Simulation summary

## C13H13CuN3O3 (P21)
r²SCAN+rVV10 results
avg. Bader charge (N): -0.20 e
avg. Bader charge (H): 0.09 e
avg. Bader charge (Cu): 1.22 e
avg. Bader charge (C): 0.14 e
avg. Bader charge (O): -1.21 e

## monoclinic ThC2O6 (C2/c)
DFT-r2SCAN results
avg. Bader charge (Th): 2.97 e
avg. Bader charge (C): 2.40 e
avg. Bader charge (O): -1.30 e

## monoclinic VHfF6 (C2/m)
r²SCAN+U results
avg. Bader charge (Hf): 2.93 e
avg. Bader charge (V): 1.68 e
avg. Bader charge (F): -0.77 e

## KNaBeH4 (P63)
DFT-r2SCAN results
avg. Bader charge (K): 0.82 e
avg. Bader charge (Na): 0.85 e
avg. Bader charge (Be): 1.61 e
avg. Bader charge (H): -0.82 e

## tetragonal Al3InAg4Ca2 (P-4m2)
DFT-r2SCAN results
avg. Bader charge (Ca): 1.43 e
avg. Bader charge (Ag): -1.39 e
avg. Bader charge (In): -0.04 e
avg. Bader charge (Al): 0.92 e

## orthorhombic AuRu6Nb5 (Immm)
DFT-r2SCAN results
avg. Bader charge (Nb): 1.26 e
avg. Bader charge (Ru): -0.92 e
avg. Bader charge (Au): -0.79 e

## rhombohedral AlTlO2 (R32)
DFT-r2SCAN results
avg. Bader charge (Tl): 0.71 e
avg. Bader charge (Al): 2.57 e
avg. Bader charge (O): -1.64 e

## orthorhombic iron tungstate (Pbcn)
r²SCAN+U results
avg. Bader charge (Fe): 1.55 e
avg. Bader charge (W): 3.17 e
avg. Bader charge (O): -1.18 e